DFT results

- ferroelectric LiTaO3 (R3c), Co on Ta's site: r²SCAN m_loc(Co), q = +1, PAW-sphere projection 1.48 μ_B, m_loc(Co), q = 0, PAW-sphere projection 1.29 μ_B, m_loc(Co), q = -1, PAW-sphere projection 0.87 μ_B, m_loc(Co), q = -3, PAW-sphere projection 2.66 μ_B